Simulation summary

Q: What does PW91 give for ordered Nb₀.₅Ta₀.₅ (No. 65)?
A: The density of states at the Fermi level is 1.427 states/eV per atom and the mean Fermi velocity is 5.368 10⁵ m/s.

Task: estimate the r2SCAN result for 1T-PtSe₂ (No. 164).
Answer: density of states at the Fermi level 0.215 states/eV per atom

Task: estimate the rev-vdW-DF2 result for L11 CuNi (No. 166) (at a pressure of 2 GPa).
Answer: density of states at the Fermi level 0.752 states/eV per atom and mean Fermi velocity 3.987 10⁵ m/s

Q: What does PBE+D3(BJ) give for BaSnO2Se (P4/mmm) (on the lattice of BaSnO2S)?
A: The density of states at the Fermi level is 0.125 states/eV per atom.

Q: What does PBE give for rutile RuO₂?
A: The density of states at the Fermi level is 0.566 states/eV per atom.

When V2O3 (R-3c) at ambient pressure is measured, the ordered moment is 1.2 μB (for V).
Task: estimate the LDA result for karelianite (V₂O₃) (at a pressure of 15 GPa).
Answer: density of states at the Fermi level 0.580 states/eV per atom, spin polarisation near the Fermi level 6.14 % and largest spin moment on one atom 0.919 μB

Q: What does PBEsol give for SnAuLu (No. 186) (at a pressure of 6 GPa)?
A: The density of states at the Fermi level is 0.151 states/eV per atom.

Task: estimate the revTPSS result for MoHfP₂ (No. 44) (-3.6% strain applied along the [100] axis).
Answer: density of states at the Fermi level 0.172 states/eV per atom and mean Fermi velocity 3.330 10⁵ m/s

Task: estimate the PBE result for TaGeSi (No. 107) (+2% strain applied along the [110] axis).
Answer: density of states at the Fermi level 0.289 states/eV per atom, mean Fermi velocity 7.643 10⁵ m/s, energy relative to the unstrained cell 6.470 meV/atom and uniaxial stress, positive in tension 6.635 GPa

Q: What does LAK give for PtIrSi₂ (No. 31) (at the lattice parameters of IrNiSi₂)?
A: The density of states at the Fermi level is 0.114 states/eV per atom.

Task: estimate the LDA result for rock-salt CdTe (Fm-3m) (+1% biaxial strain in the (001) plane, other dimensions held) (remark: doubtful).
Answer: density of states at the Fermi level 0.522 states/eV per atom

Task: estimate the PBE result for PtFe5 (C2/m) (on the lattice of PtNi5) (remark: doubtful).
Answer: density of states at the Fermi level 1.327 states/eV per atom

Task: estimate the PBE result for Hf4Al2CO (P-3m1).
Answer: density of states at the Fermi level 0.436 states/eV per atom

Q: What does PBE give for YInAlAs3 (I4mm)?
A: The density of states at the Fermi level is 0.452 states/eV per atom.

Q: What does WC give for InS (No. 62) (remark: doubtful)?
A: The density of states at the Fermi level is 0.174 states/eV per atom.

Task: estimate the r²SCAN+rVV10 result for ordered W₀.₄Mo₀.₆N (No. 187) (+2.4% strain applied along the [0001] axis) (remark: doubtful).
Answer: density of states at the Fermi level 0.594 states/eV per atom

Q: What does PBE+D3(BJ) give for WReS₂Se₂ (No. 187) (-1% strain applied along the [11̄00] axis)?
A: The density of states at the Fermi level is 0.357 states/eV per atom, the energy relative to the unstrained cell is 1.076 meV/atom and the uniaxial stress, positive in tension is -1.892 GPa.

Task: estimate the PBEsol result for Al2PAs (R-3m).
Answer: density of states at the Fermi level 0.318 states/eV per atom, shear modulus (Hill average) 48.64 GPa, Young's modulus (Hill average) 125.3 GPa, elastic constant C11 160.6 GPa, elastic constant C12 63.70 GPa and elastic constant C13 72.07 GPa

Q: What does LDA give for CaGa2 (P6/mmm) (started as P6/mmm)?
A: The density of states at the Fermi level is 0.438 states/eV per atom and the mean Fermi velocity is 7.072 10⁵ m/s.

Task: estimate the BLYP result for In2PSb (R-3m).
Answer: density of states at the Fermi level 0.594 states/eV per atom

Q: What does r2SCAN give for Au₅K (No. 191)?
A: The density of states at the Fermi level is 0.245 states/eV per atom.

Measurements on PdMn (P4/mmm) find an ordered moment of 4.4 μB (for Mn, neutron diffraction).
Q: What does TPSS give for B2 PdMn (No. 221) (remark: not the ground state)?
A: The density of states at the Fermi level is 0.525 states/eV per atom, the spin polarisation near the Fermi level is -48.57 % and the largest spin moment on one atom is 4.015 μB.

Q: What does LAK give for TaW3 (Fm-3m)?
A: The density of states at the Fermi level is 0.376 states/eV per atom and the mean Fermi velocity is 7.426 10⁵ m/s.

Task: estimate the revPBE result for TaTi (No. 65).
Answer: density of states at the Fermi level 1.871 states/eV per atom and mean Fermi velocity 3.429 10⁵ m/s